Formula; Functional; Remark; Result
CaZrO3(100)/Na3OCl(110) junction; r²SCAN+rVV10; -; "work of separation 0.92 J/m^2; shortest interatomic distance across the interface 1.99 angstrom; interface dipole barrier 2.40 eV"
crystalline ScTaN2/amorphous HfO2 interface; r²SCAN; a learned potential made the glass; "vacuum WF of the gate electrode with the dielectric removed 2.356 eV; work of separation with slabs frozen at the interface geometry 2.366 J/m^2"
NiAs2 on GaN(0001); r²SCAN with HSE06 band edges; this method failed its lab check; "n-type Schottky barrier height 0.77 eV; p-type Schottky barrier height 2.38 eV"
CaHCl(001) contacted by CuAl(001); r²SCAN+rVV10 with HSE06 band edges; this method failed a lab check: a barrier's change between two metals on one substrate; "n-type Schottky barrier height 1.26 eV; p-type Schottky barrier height 3.66 eV"